Simulation summary

S2 Sc2 Se1 [Immm] / PET-OMat-S+D3(BJ) (machine-learned potential) / cell volume per atom: 21.9 A^3/atom
Ag1 Al2 Cu1 Te4 [I-42m] / DFT-LDA / orientationally averaged effective hole mass (harmonic average): 0.209 m_0 / Hill-averaged shear modulus G<sub>H</sub>: 22.32 GPa / Hill-averaged Young's modulus: 59.32 GPa / elastic stiffness c11: 76.23 GPa / elastic stiffness c12: 49.21 GPa / elastic stiffness c13: 47.69 GPa
Au1 La1 Pd4 [Cmmm], in the LaPd<sub>4</sub>Cu lattice / GGA-PBEsol / N(E) within ~0.2 eV of E<sub>F</sub>: 0.584 states/eV per atom / directionally averaged bare plasma frequency: 4.377 eV / orientation-averaged ρλ product: 13.05 10⁻¹⁶ Ω m²
FePt2Ni [C2/m] / optB86b-vdW / magnetic moment: 1.10 μ_B/atom